HISS gives interstitial B in α-quartz SiO2 (space group P3221) (net spin 1 μB at charge 0 and 0 μB at charge -1, in a metastable form at charge 0) (remark: one charge is never the lowest (negative U); one vibration describes it poorly; such values missed their lab check) a Huang–Rhys factor in charge state 0, starting from the geometry of charge state -1 of 41, an effective harmonic phonon energy of the q = 0 potential energy curve in the 0/-1 configuration coordinate diagram of 33 meV, a Huang–Rhys factor in charge state -1, starting from the geometry of charge state 0 of 44, an effective harmonic phonon energy of the q = -1 potential energy curve in the 0/-1 configuration coordinate diagram of 45 meV and a full width at half maximum of the emission band at 0 K for hole capture at charge -1 of 0.59 eV. DFT-r2SCAN gives a native oxygen interstitial in β-gallium sesquioxide (space group #12) (N↑ − N↓ equivalent to 0 μB at q = 0 and 1 μB at q = -1, higher-lying local minimum at q = 0) (remark: one charge is never the lowest (negative U); one vibration describes it poorly; from an extrapolated curve; such values missed their lab check) a Huang–Rhys factor in charge state -1, starting from the geometry of charge state 0 of 100.